{"compound": "orthorhombic MgBe4S2Se3", "space_group": "Imm2", "method": "PBEsol", "GH [GPa]": 37.99, "Young's modulus E in the Hill approximation [GPa]": 97.94, "ν_VRH": 0.289, "longitudinal sound velocity vl (polycrystalline) [km s⁻¹]": 6.074, "speed of sound (shear waves, polycrystal) [km s⁻¹]": 3.308}
{"compound": "tetragonal Ti2Ru3Ga intermetallic", "space_group": "P4/mmm", "method": "PBEsol", "GH [GPa]": 110.0, "Young's modulus E in the Hill approximation [GPa]": 285.1, "elastic constant C11 [GPa]": 414.3, "elastic constant C12 [GPa]": 140.1, "elastic constant C13 [GPa]": 145.4, "elastic constant C33 [GPa]": 408.6}
{"compound": "In2Ga4AlAsSb6", "space_group": "Cm", "method": "PET-MAD-S 1.6 (machine-learned potential)", "GH [GPa]": 27.36, "Young's modulus E in the Hill approximation [GPa]": 69.11, "maximum zone-centre phonon frequency ω_max of the modelled cell [cm⁻¹]": 317.6, "ΔE_mix vs. Imm2 Ga6AlAsSb6 and Imm2 In6AlAsSb6 [meV atom⁻¹]": 7.757, "ν_VRH": 0.263, "calculated Vickers hardness (empirical relation) [GPa]": 4.132}
{"compound": "BiSbIn2O6", "space_group": "Pmn21", "method": "PBEsol", "GH [GPa]": 54.42, "Young's modulus E in the Hill approximation [GPa]": 143.4, "maximum zone-centre phonon frequency ω_max of the modelled cell [cm⁻¹]": 553.5, "ΔE_mix vs. Pnma BiInO3 and Pnma SbInO3 [meV atom⁻¹]": 6.267, "ν_VRH": 0.318, "longitudinal sound velocity vl (polycrystalline) [km s⁻¹]": 5.021}
{"compound": "TiNi5Al4", "space_group": "P4/mmm", "method": "MACE-MPA-0 (machine-learned potential)", "GH [GPa]": 56.84, "Young's modulus E in the Hill approximation [GPa]": 152.8, "elastic constant C11 [GPa]": 202.7, "elastic constant C12 [GPa]": 138.4, "elastic constant C13 [GPa]": 150.8, "elastic constant C33 [GPa]": 181.9}
{"compound": "GaSnO2", "space_group": "R-3m", "method": "SevenNet-0 (machine-learned potential)", "GH [GPa]": 41.12, "Young's modulus E in the Hill approximation [GPa]": 109.7, "elastic constant C11 [GPa]": 174.4, "elastic constant C12 [GPa]": 84.19, "elastic constant C13 [GPa]": 48.86, "elastic constant C33 [GPa]": 284.5}
{"compound": "orthorhombic ZrMo3CN", "space_group": "Imm2", "method": "SevenNet-0 (machine-learned potential)", "GH [GPa]": 109.2, "Young's modulus E in the Hill approximation [GPa]": 286.4, "ν_VRH": 0.312, "longitudinal sound velocity vl (polycrystalline) [km s⁻¹]": 6.889, "speed of sound (shear waves, polycrystal) [km s⁻¹]": 3.604, "ΘD (elastic) [K]": 506.1}
{"compound": "rhombohedral RbTlPb2Cl6 (rubidium thallium lead chloride)", "space_group": "R3", "method": "PET-MAD-S 1.6 (machine-learned potential)", "GH [GPa]": 5.41, "Young's modulus E in the Hill approximation [GPa]": 14.90, "elastic constant C11 [GPa]": 33.02, "elastic constant C12 [GPa]": 22.39, "elastic constant C13 [GPa]": 17.06, "elastic constant C33 [GPa]": 18.89}
{"compound": "orthorhombic SrCaRu4P4 (strontium calcium ruthenium phosphide)", "space_group": "Cmmm", "method": "PET-OMAD-S (machine-learned potential)", "GH [GPa]": 64.48, "Young's modulus E in the Hill approximation [GPa]": 152.8, "maximum zone-centre phonon frequency ω_max of the modelled cell [cm⁻¹]": 411.8, "ΔE_mix vs. I4/mmm SrRu2P2 and I4/mmm CaRu2P2 [meV atom⁻¹]": 15.80, "ν_VRH": 0.185, "longitudinal sound velocity vl (polycrystalline) [km s⁻¹]": 5.058}
{"compound": "orthorhombic WCoCu intermetallic", "space_group": "Imm2", "method": "PET-OMat-S (machine-learned potential)", "GH [GPa]": 85.90, "Young's modulus E in the Hill approximation [GPa]": 228.8, "ν_VRH": 0.332, "longitudinal sound velocity vl (polycrystalline) [km s⁻¹]": 5.049, "speed of sound (shear waves, polycrystal) [km s⁻¹]": 2.534, "ΘD (elastic) [K]": 362.9}
{"compound": "tetragonal Ti2TaMo3 intermetallic", "space_group": "P4mm", "method": "PET-OMat-S (machine-learned potential)", "GH [GPa]": 23.65, "Young's modulus E in the Hill approximation [GPa]": 67.85, "elastic constant C11 [GPa]": 271.3, "elastic constant C12 [GPa]": 123.3, "elastic constant C13 [GPa]": 129.8, "elastic constant C33 [GPa]": 247.7}
{"compound": "orthorhombic Cu2CdGeS2Te2", "space_group": "Fmm2", "method": "PBEsol", "GH [GPa]": 23.13, "Young's modulus E in the Hill approximation [GPa]": 61.84, "maximum zone-centre phonon frequency ω_max of the modelled cell [cm⁻¹]": 306.3, "ν_VRH": 0.337, "longitudinal sound velocity vl (polycrystalline) [km s⁻¹]": 4.095, "speed of sound (shear waves, polycrystal) [km s⁻¹]": 2.030}